Computed values

| crystal | system | method | remark | result |
|---|---|---|---|---|
| aluminium nitride | Au interstitial, charge +1 | r2SCAN + T-matrix | not checked against measurements; the defect's scattering is probably a little low; a charged defect's resonance can depend on the cell's size; rough, as an atom is too loosely held to be harmonic | first (lowest) phonon-scattering resonance frequency, from phase shifts, whether sharp or broad 0.81 THz |
| clean TiN(100) slab | Cl atom (in Cl4Ta; bonded to Ta, and to Ti of the surface; one of 4 alike) of the adsorbed product of the step TaCl5 → TaCl4* + Cl*, coverage 0.86 per nm² | RPBE ΔSCF on r2SCAN+rVV10 geometries | its lab check passed, but had no case like this; the product may have lower forms | Cl 2p3/2 core-level binding energy (CLBE, Fermi-level reference, aligned to one measured peak) 199.46 eV |
| bare GaN(10-10) | surface N atom (bonded to 3 Ga, and to C of the adsorbate; 0.1 Å below the adsorbate-free surface's top heavy atom) beside intact adsorbed W(CO)6, coverage 1.01 per nm² | PBEsol ΔSCF on r2SCAN+rVV10 geometries | its lab check passed, but had no case like this; at best metastable, as a reacted form is lower | N 1s core-level binding energy (CLBE, from the surface's pre-adsorption vacuum level, aligned to one measured peak) 403.12 eV; EB(N 1s) − EB(substrate N 1s) 1.04 eV |
| antipolar orthorhombic (Pbca) ZrO2 with La on 6.25% of the cation sites and compensating vacancies on 1.56% of the O sites | clamped to the polar phase's (111) plane at -3% biaxial strain, in its own lowest orientation, one quasi-random Zr30La2O63 cell | HSE06 on r2SCAN+rVV10 geometries | not checked against measurements | total energy difference with respect to the Pca2_1 ferroelectric film 10.8 meV per formula unit |